Simulation summary

NiSi2 [Fm-3m], C trapped at a vacancy of Si
functional: r²SCAN
remark: not checked against measurements
log10 of the vacancy concentration per host atom required to trap 50% of the C at 100 °C: -9.2
log10 of the vacancy concentration per host atom required to trap 50% of the C at 400 °C: -5.0
log10 of the vacancy concentration per host atom required to trap 50% of the C at 800 °C: -3.0

amorphous ZrSiO4, reaction Si-O + H2 → Si-H + H-O of one molecule with one Si-O bond, at one 1.59 Å bond picked for a low transition state, with the attacked Si bonded to 4 O, and the leaving O to 1 Si and 1 Zr at an angle of 126° to the bond
functional: rev-vdW-DF2 on r2SCAN+rVV10 geometries
remark: the same calculation in r2SCAN+rVV10 missed its lab check on reaction energies; a learned potential made the glass; other bonds change too; the search is unsure in glasses with a metal; the attacked bond doesn't fully break
reaction energy ΔE referenced to the isolated molecule and the bare glass, negative if favorable: 1.02 eV

gas-phase ligand exchange Ta((CH3)3CN)(N(CH3)2)3 + SiH2Cl2 → TaH((CH3)3CN)(N(CH3)2)2 + SiHCl2N(CH3)2
functional: ωB97X-D3(BJ)
length of the first reactant's tantalum–nitrogen bond undergoing reaction: 2.00 Å
MBO of the reacting Ta–N bond in reactant 1: 1.06
Hirshfeld stockholder charge of the first reactant's tantalum atom: 0.67 e
length of the reacting Si–H bond in the second reactant: 1.47 Å
Mayer bond order of the second reactant's reacting silicon–hydrogen bond: 0.94
Hirshfeld partial charge on the Si atom of the second reactant: 0.35 e

Rh-Al compound RhAl [Pm3̄m], nickel diffusion via vacancies, on the Rh sublattice, in a pair with one Rh vacancy
functional: r²SCAN
QTAIM charge of Ni in the ground-state configuration: -1.65 e
magnetic moment of the nickel atom in the minimum-energy configuration: 0 Bohr magnetons
relaxation volume Ω_rel of the lowest-energy state: -6.6 Å3
nearest nickel-aluminum separation in the lowest-energy state: 2.52 Å
nearest nickel-rhodium separation in the lowest-energy state: 2.91 Å

m-HfO₂(010) clad between Pt(111) electrode layers, Hf atom (bonded to 5 O at 1.99 to 2.25 Å, 1 F at 2.11 Å and 1 Pt at 3.20 Å; bonded to the added F; 3.0 Å into the monoclinic HfO2(010) from the electrode's outer plane) at F on O's site (2.4 Å into the monoclinic HfO2(010) from the electrode's outer plane) in a stack
functional: PBEsol ΔSCF on r2SCAN geometries
remark: atoms' shifts narrowly missed their lab check; one small model of the interface; the frozen core made Hf's shifts 21% too large in test molecules
defect-induced shift in the Hf 4f binding energy of the same atom: 0.34 eV
initial-state component of the Hf 4f CLS vs. the same atom in the defect-free cell: 0.29 eV
screening part of the defect-induced Hf 4f core-level shift (same atom, with vs. without the defect): 0.05 eV

Bi3SbTe6 [R-3m], interstitial Mg, an ordered alloy
functional: r2SCAN+rVV10 with HSE06 band edges + a hydrogenic model with r2SCAN's band mass
remark: a lower state may be missing; spin-orbit coupling matters here, and is left out; this method missed its lab check
transition level ε(2+/+) measured from the VBM: 0.69 eV
transition level ε(2+/+) measured down from the CBM: 0.00 eV
transition level ε(+/0) measured from the VBM: 0.70 eV
transition level ε(+/0) measured down from the CBM: 0.00 eV

antiferrodistortive SrTiO₃, Os_Ti, charge +1, spin 3/2, about C1 symmetry, nucleus: O with 1 Os at 1.93 Å, 1 Ti at 2.06 Å and 2 Sr at 2.73 to 2.75 Å, 1.93 Å from the atom with the most spin
functional: DD-PBE0 on HSE06 geometries
remark: some of the distortion may be the host's own
¹⁷O A_iso: -2.57 MHz
anisotropic part b of the ¹⁷O hyperfine interaction (A∥ = a_iso + 2b): 4.57 MHz
oxygen-17 quadrupole coupling constant (QCC): -4.01 MHz
Voronoi spin population of the atom: 0.171 electrons

the reaction Ru(chd)(CO)3(g) + 2 O2(g) → Ru(s) + C6H6(g) + 3 CO2(g) + H2O(g), chd: 1,3-cyclohexadiene
functional: CCSD(T) with measured sublimation enthalpies
change in enthalpy on reaction, ΔH, at 298 K: -9.57 eV